Experiment gives the interface of AlAs with GaAs a valence band offset of 0.45 eV (in size, p-p heterojunction, charge transport analysis). Experiment gives the interface of GaAs with AlAs a conduction band offset of 0.29 eV (AlAs's edge is the higher, 300 K). With HSE06+SOC, we obtain for the aluminum arsenide/gallium arsenide interface (substrate: In₀.₂₅Al₀.₇₅As(001)) an electron barrier from the first layer into the second of -0.227 eV, a hole barrier from the first layer into the second of -0.599 eV, a computed first layer's gap of 1.82 eV and a computed second layer's gap of 0.997 eV.
Calculations on the lead/zinc telluride (110) interface with r²SCAN with HSE06 band edges (remark: this method failed a lab check: a barrier's change between two contacts on one III–V crystal; this method failed a lab check: a barrier's change between two nitrides or other such compounds on Si or Ge) yield an electron barrier of 1.18 eV and a hole barrier of 0.776 eV.
Calculations on P-6m2 MoP(0001) on R-3m HgIn(01-12), fit 4 with r²SCAN+rVV10 yield a work of separation of 3.19 J/m², a shortest distance across of 2.89 Å and a contact potential of 0.176 eV.
With HSE06+SOC, we obtain for the AlAs₀.₆₈₇₅Sb₀.₃₁₂₅/Al₀.₉₃₇₅Ga₀.₀₆₂₅P₀.₆₂₅Sb₀.₃₇₅ interface (substrate: GaAs(001)) an electron barrier from the first layer into the second of -0.0493 eV, a hole barrier from the first layer into the second of 0.0854 eV, a computed first layer's gap of 1.29 eV and a computed second layer's gap of 1.33 eV.
With r²SCAN+rVV10 with HSE06 band edges, we obtain for rhombohedral double perovskite Ba₂BiSbO₆(0001) covered by CdI2-type palladium ditelluride (0001) (remark: this method failed a lab check: a barrier's change between two metals on one substrate) an electron barrier of 2.33 eV and a hole barrier of 0.368 eV.
With r²SCAN+rVV10, we obtain for cubic lanthanum nitride (100) covered by A15 Nb₃Te(100) a shortest distance across of 1.97 Å and an interface dipole of 1.41 eV.
With r²SCAN+rVV10, we obtain for tetragonal AlGaAs₂(112) [zincblende (110)] covered by columbite-type calcium metaniobate (100) a work of separation of 0.607 J/m², a shortest distance across of 1.78 Å and an interface dipole of -2.53 eV.
With r²SCAN+rVV10, we obtain for cubic V₃Ge(111) covered by hexagonal close-packed lutetium(0001) a work of separation of 3.43 J/m², a shortest distance across of 2.70 Å and a contact potential of -0.251 eV.
Calculations on orthorhombic silver thiophosphate (010) covered by face-centered cubic silver(111) with r²SCAN+rVV10 yield a shortest distance across of 2.64 Å and an interface dipole of -0.429 eV.
With r²SCAN, we obtain for the a-Al₂O₃–AuLu interface (remark: a learned potential made the glass) a work function of the parted electrode of 3.17 eV and a unrelaxed work of separation of 2.54 J/m².
Calculations on cubic gallium antimonide (110) covered by cubic LaPt₂(110) with r²SCAN+rVV10 with HSE06 band edges (remark: this method failed a lab check: a barrier's change between two metals on one substrate) yield an electron barrier of 0.530 eV and a hole barrier of 0.0848 eV.
With r²SCAN+rVV10, we obtain for cubic silicon(100) covered by hexagonal SrP(101̄0) a work of separation of 2.01 J/m², a shortest distance across of 2.28 Å and an interface dipole of -2.26 eV.
With r²SCAN+rVV10 with HSE06 band edges, we obtain for Bi(0001) on HfO2(101) (tetragonal zirconia structure) an electron barrier of 2.34 eV.
Calculations on hexagonal barium nickelate (101̄0) covered by rhombohedral Ba₂PCl(0001) with r²SCAN+rVV10 yield a work of separation of 0.288 J/m², a shortest distance across of 2.60 Å and an interface dipole of 1.32 eV.
Calculations on Fm-3m NdTe(100) on P63/mmc V2AlC(0001), fit 2 with r²SCAN+rVV10 yield a work of separation of 2.34 J/m², a shortest distance across of 2.68 Å and a contact potential of -1.89 eV.
Calculations on thortveitite-type lutetium pyrosilicate (110) covered by orthorhombic Hf₃AlN(021) with r²SCAN+rVV10 yield a shortest distance across of 2.16 Å and an interface dipole of 1.18 eV.
With HSE06+SOC, we obtain for Al0.5Ga0.5As0.8125P0.1875/Al0.75Ga0.25As on GaAs(001) an electron barrier from the first layer into the second of -0.0260 eV, a hole barrier from the first layer into the second of 0.0754 eV, a computed first layer's gap of 1.91 eV and a computed second layer's gap of 1.96 eV.
Calculations on the cubic zinc sulfide (110)/tetragonal InGaP₂(001) [zincblende (100)] interface with r²SCAN+rVV10 with HSE06 band edges yield a valence offset (film less substrate) of -0.867 eV and a conduction offset (film less substrate) of 0.757 eV.
With HSE06+SOC, we obtain for ZnO/Mg0.25Zn0.75O on ZnO(10−10) an electron barrier from the first layer into the second of 0.312 eV, a computed first layer's gap of 2.47 eV and a computed second layer's gap of 3.02 eV.
Calculations on layered lithium niobite (0001) covered by hexagonal molybdenum mononitride (112̄0) with r²SCAN+rVV10 (remark: this method failed a lab check: work of separation) yield a work of separation of 1.49 J/m².
With r²SCAN+rVV10 with HSE06 band edges, we obtain for the tetragonal InGaP₂(001) [zincblende (100)]/tetragonal bismuth oxyfluoride (001) interface a valence offset (film less substrate) of 3.14 eV and a conduction offset (film less substrate) of 0.721 eV.
Calculations on hexagonal Hf₅Al₃N(101̄0) covered by cubic trivanadium silicide (110) with r²SCAN+rVV10 yield a work of separation of 4.04 J/m², a shortest distance across of 2.50 Å and a contact potential of -0.821 eV.
Calculations on R-3m CuCrO2(11-20) on Immm Li2PdO2(011) with r²SCAN+rVV10 yield a work of separation of 1.77 J/m², a shortest distance across of 1.83 Å and an interface dipole of 1.59 eV.
With r²SCAN+rVV10, we obtain for bilayer NbS2 a normal stiffness of 76.7 GPa/nm, a shear stiffness of 24.5 GPa/nm and a gap between the layers' outermost nuclei of 2.92 Å.